{"compound": "B2PAs", "space_group": "P-4m2", "system": "at 8 GPa", "method": "DFT-PBEsol", "remark": "doubtful", "average electronic part of the relative permittivity": 9.635, "n_avg (long-wavelength limit, mean over directions)": 3.104}
{"compound": "SrInGaSe4", "space_group": "I222", "method": "DFT-PBEsol", "average electronic part of the relative permittivity": 7.160, "n_avg (long-wavelength limit, mean over directions)": 2.676}
{"compound": "NNbO", "space_group": "C2/m", "method": "AK13", "average electronic part of the relative permittivity": 8.178, "n_avg (long-wavelength limit, mean over directions)": 2.860}
{"compound": "Ge₃O₈Si", "space_group": "P1", "method": "r²SCAN+D3(BJ)-ATM", "average electronic part of the relative permittivity": 2.476, "n_avg (long-wavelength limit, mean over directions)": 1.574}
{"compound": "Cd₃MgS₂SeTe", "space_group": "Amm2", "method": "DFT (LDA)", "remark": "doubtful", "average electronic part of the relative permittivity": 6.908, "n_avg (long-wavelength limit, mean over directions)": 2.628}
{"compound": "Cd₄MgS₂Se₃", "space_group": "R3m", "system": "on the lattice of MgZn4S2Se3", "method": "DFT-PBEsol", "remark": "doubtful", "average electronic part of the relative permittivity": 6.649, "n_avg (long-wavelength limit, mean over directions)": 2.579}
{"compound": "Ca4Si2Se7S", "space_group": "Pm", "system": "+1.6% biaxial strain in the (100) plane, other dimensions held", "method": "DFT-r2SCAN", "average electronic part of the relative permittivity": 5.238, "n_avg (long-wavelength limit, mean over directions)": 2.289}
{"compound": "MgHgZnCdTe4", "space_group": "Cm", "method": "DFT-PBEsol", "remark": "doubtful", "average electronic part of the relative permittivity": 9.123, "n_avg (long-wavelength limit, mean over directions)": 3.020}